{"formula": "Cd1 In1 Zr6", "sg": "Pm3̄", "case": "SL with (m, n) = (1, 1)", "xc": "revTPSS", "remark": "doubtful: the average over energy may be far from the value at the Fermi level itself, and can even change the other way", "electronic density of states near the Fermi level (within about 0.4 eV) [states/eV per atom]": 0.986}
{"formula": "As4 Ba1 In4 Sr3", "sg": "I4mm", "xc": "HSE06", "electronic density of states near the Fermi level (within about 0.4 eV) [states/eV per atom]": 0.215}
{"formula": "Ge3 Y1", "sg": "Cmcm", "xc": "vdW-DF", "electronic density of states near the Fermi level (within about 0.4 eV) [states/eV per atom]": 0.320}
{"formula": "Co1 Rh3", "sg": "Pm3̄m", "xc": "PBEsol", "remark": "doubtful", "electronic density of states near the Fermi level (within about 0.4 eV) [states/eV per atom]": 1.482}
{"formula": "Cr3Ge", "sg": "P63/mmc", "xc": "SCAN", "electronic density of states near the Fermi level (within about 0.4 eV) [states/eV per atom]": 0.879}
{"formula": "As2 Bi1 In1", "sg": "R3m", "xc": "WC", "electronic density of states near the Fermi level (within about 0.4 eV) [states/eV per atom]": 0.476}
{"formula": "L12 TmAl₃", "xc": "WC", "electronic density of states near the Fermi level (within about 0.4 eV) [states/eV per atom]": 2.343, "spin polarisation of the electronic states near the Fermi level [%]": -85.28, "largest local spin magnetic moment μ_spin [Bohr magnetons]": 1.323}
{"formula": "B2 Mo1 Re1", "sg": "I4̄m2", "case": "SL with (m, n) = (1, 1)", "xc": "HSE06", "electronic density of states near the Fermi level (within about 0.4 eV) [states/eV per atom]": 0.336}
{"formula": "Ag1 Au6 In1", "sg": "P6̄m2", "xc": "PBEsol", "remark": "doubtful: the k-mesh, or the interpolation on it, may be too coarse", "electronic density of states near the Fermi level (within about 0.4 eV) [states/eV per atom]": 0.273}
{"formula": "Hf3Au", "sg": "P4/mmm", "xc": "LDA", "electronic density of states near the Fermi level (within about 0.4 eV) [states/eV per atom]": 0.847}
{"formula": "ordered Cd₀.₅Hg₀.₅Se", "sg": "P4/mmm", "case": "SL with (m, n) = (1, 1)", "xc": "HSE12s", "electronic density of states near the Fermi level (within about 0.4 eV) [states/eV per atom]": 0.202}
{"formula": "In1 Nb2 Ta1", "sg": "P2/m", "case": "SL with (m, n) = (1, 1)", "xc": "HSE06", "electronic density of states near the Fermi level (within about 0.4 eV) [states/eV per atom]": 0.517}
{"formula": "Ta1 Ti1", "sg": "Pmmn", "xc": "HISS", "electronic density of states near the Fermi level (within about 0.4 eV) [states/eV per atom]": 0.890}
{"formula": "Hf4C2TeSe", "sg": "R3m", "case": "1 + 1 superlattice", "xc": "HSE06", "electronic density of states near the Fermi level (within about 0.4 eV) [states/eV per atom]": 0.130}
{"formula": "Sc4CuAuZnAl", "sg": "R3m", "case": "1 + 1 superlattice", "xc": "HISS", "electronic density of states near the Fermi level (within about 0.4 eV) [states/eV per atom]": 0.463}
{"formula": "Au1 Cu1 Ga1 Ge1 La1", "sg": "Imm2", "case": "SL with (m, n) = (1, 1)", "xc": "LDA", "electronic density of states near the Fermi level (within about 0.4 eV) [states/eV per atom]": 0.385}